Within r2SCAN+SOC, the (001) Sr2Pb surface in Pnma (d_slab = 10.1 Å) (remark: doubtful: the gap is so narrow that the bands may be crossed or inverted) is found to have a calculated smallest direct gap of 0.025 eV.